When CdMnFe4O8 (space group F-43m) (temperature: 300, grain: 50, mass of: Cd, mass: 65.4) is calculated with Boltzmann equation in r²SCAN+U, with Cd's mass set to 65.4 (remark: without scattering by spins), the b-axis lattice thermal conductivity κl at T = 300 K from Boltzmann transport theory in r2SCAN+U, with one element assigned a different mass is 11.81 W/mK, the κph ∥ c (300 K, phonon BTE, r2SCAN+U, mass of one atomic species changed) is 11.81 W/mK and the average lattice thermal conductivity for a grain size of 50 nm at 300 K (BTE, r2SCAN+U, atomic mass of one element changed) is 4.66 W/mK. When TaHf3AgCaBa2O12 (space group P1) is calculated with r²SCAN, the enthalpy of formation is -3.3 eV/atom. We ran r²SCAN on ZnCdMg4SbAs3 (space group P3m1) and found that its atomic volume is 22 Å³/atom. We ran r²SCAN on the (001) surface of La2AlI3 (space group P21/c) and found that its surface energy per unit area is 0.0 J/m^2.